crystal; space group; system; method; remark; result
Sn diffusing through the bulk of bcc Mo; -; -; RPBE; the same calculation in r2SCAN missed its lab check; E_m of the Sn–vacancy complex on Mo sites 1.58 eV
bare Si0.5Ge0.5(100), with buckled dimers (p(2×2)); -; "etch step (*Ge)2(*SiCl)GeCl → (*Ge)2GeCl2 + *Si (Cl moving from its neighbour; once the site has reacted with 1 Cl2), 1.22 nm² cell"; HSE06-D3(BJ)//r2SCAN+rVV10; "r2SCAN+rVV10 missed its lab check on barriers; one random arrangement of the alloy; other bonds change too; the product isn't quite the equation's"; reverse barrier 1.70 eV
monoclinic ZrO2; P21/c; Te on O's site, charge -1, spin 1/2, on the O site with 3 Zr at a mean 2.09 Å, about C1 symmetry, nucleus: Zr with 7 O at 2.06 to 2.26 Å, 3.22 Å from the atom with the most spin; DD-PBE0 on HSE06 geometries; not checked against measurements; ⁹¹Zr quadrupole coupling constant C_Q -32.3 MHz
hydrogenated silicon-rich silicon nitride (SRN, a-SiN:H, H atomic fraction 13%) represented by Si₅₂N₅₆H₁₆; -; reaction Si-H + HCl → Si-Cl + H2 of one molecule with one Si-H bond, r(Si–H) = 1.48 Å, one bond selected for low E_TS, attacked Si CN = 1 (H) + 3 (N), leaving H CN = 1 (Si); r2SCAN+rVV10; "this method missed its lab check on reaction energies; the glass is a bond-switching model"; E(reacted glass) + E(gas-phase by-product) − E(pristine glass) − E(gas-phase reactant) -0.83 eV
monoclinic gallium(III) oxide; -; Ge–Ca complex (Ge(Ga)–Ca(Ga)), charge +1, spin 1/2, on the Ga site with 4 O at a mean 1.84 Å and the Ga site with 6 O at a mean 2.00 Å, about C1 symmetry, nucleus: Ge with 4 O at 1.73 to 1.77 Å, part of the defect, 4.85 Å from the atom with the most spin; r2SCAN on HSE06 geometries; the isotropic part lacks core polarization; "⁷³Ge isotropic HF parameter a 0.12 MHz; b(⁷³Ge) (hyperfine tensor with A∥ = a + 2b) -0.02 MHz"
amorphous Ga-Zn mixed oxide with a molar Ga-to-Zn ratio of 1:2; -; "Zn atom (neighbours O at 1.88 and 1.93 Å; H at 1.74 Å; nearest metal Ga at 2.55 Å; 1.55 Å from the defect) at an O vacancy holding one H (charge 0; as H on metal; the missing O was bonded to 2 Ga and 1 Zn; nearest metals Zn at 1.6 Å, Ga at 1.9 Å, Ga at 2.1 Å, Zn at 3.1 Å and Zn at 3.5 Å)"; HSE06 on r2SCAN geometries; "a learned potential made the glass; this form is never the stable one in HSE06"; "s-like net spin within the atom's PAW radius 0.015 electrons; on-site p spin magnetisation within the PAW radius 0.053 electrons; spin-up minus spin-down d occupation in the atom's PAW sphere 0.025 electrons"
amorphous indium gallium zinc oxide with an atomic ratio of In:Ga:Zn = 3:1:2; -; "O atom (bonded to 3 In and 1 Zn; 2.42 Å from the defect) at an O vacancy (charge +2; the missing O was bonded to 2 In and 1 Zn; nearest metals Zn at 2.2 Å, In at 2.6 Å, In at 2.6 Å, Zn at 2.9 Å and In at 3.1 Å)"; r2SCAN; "not checked against measurements; a learned potential made the glass; without the cell's charged background, about 0.2 eV higher per unit of positive charge; with the core hole its sign may differ"; "initial-state O 1s binding energy relative to the average for oxygen in the defect-free film 0.38 eV; initial-state O 1s core-level binding energy shift relative to the same atom in the defect-free structure 0.41 eV"
Ruddlesden-Popper phase Ba₄Ti₃O₁₀; -; (001) film strained biaxially by +2%, polar Fmm2 phase, ideal RP cell axes, a ≤ b; PBEsol; not checked against measurements; "unit cell parameter a 4.079 Å; lattice parameter b 4.079 Å; lattice parameter c 28.589 Å; unit-cell volume per formula unit (V/Z) 237.78 Å3; average cation–anion–cation bond angle between linked octahedra 172.0 deg"
α-cristobalite SiO₂(101) with 4.9 NH₂ per nm²; -; etch step (*O)3SiF + HF(g) → (*O)2SiF2 + *OH (HF breaking the Si-O back bond, with a neighbouring group of the surface as the proton's relay), computational cell spanning 1.63 nm² in the surface plane; transition-state theory on HSE06-D3(BJ)//r2SCAN+rVV10 with a CCSD(T) cluster correction; "r2SCAN+rVV10 missed its lab check on barriers; the surface is metastable, as it has a lower form"; "log₁₀[r(1 Torr, 25 °C)/s⁻¹] for reaction from the gas phase (r per free site) -10.4; log₁₀[r(1 Torr, 250 °C)/s⁻¹] for reaction from the gas phase (r per free site) -5.0; log₁₀[r(1 Torr, 600 °C)/s⁻¹] for reaction from the gas phase (r per free site) -2.1; log10 k (k in s⁻¹, reaction from the adsorbed state, 25 °C) -9.9; log10 k (k in s⁻¹, reaction from the adsorbed state, 250 °C) -0.4; log10 k (k in s⁻¹, reaction from the adsorbed state, 600 °C) 4.6"
pristine Cu(110); -; ordered monolayer of the thiol C4H10S (R-SH → RS* + ½ H2, R = butyl), molecular coverage 5.58 nm⁻², 1 per periodic cell; rev-vdW-DF2; "this kind of calculation missed its lab check; without the metal adatoms that real thiolates bind; such tilts were far too large"; angle between the chain axis and the surface normal 26 deg
zinc(II) selenide (ZnSe); F-43m, no. 216; brittle cleavage parallel to the (111) crystallographic plane, cleavage between adjacent Zn and Se planes spaced 2.45 Å apart; r2SCAN; on a k-mesh that may miss the band edges; "calculated bandgap at a rigid opening displacement of 1.4 Å 0.00 eV; calculated bandgap at a rigid opening displacement of 1.9 Å 0.00 eV; calculated bandgap at a rigid opening displacement of 2.6 Å 0.00 eV; calculated bandgap at a rigid opening displacement of 3.6 Å 0.00 eV"
a single Ag adatom on bare GaAs(110); -; -; transition-state theory on r2SCAN+rVV10; this method missed its lab check on barriers; "rate constant k_hop(25 °C) per path, second easiest direction 0.0018 s⁻¹; rate constant k_hop(100 °C) per path, second easiest direction 1.8 s⁻¹; rate constant k_hop(250 °C) per path, second easiest direction 4500 s⁻¹; rate constant k_hop(400 °C) per path, second easiest direction 340000 s⁻¹"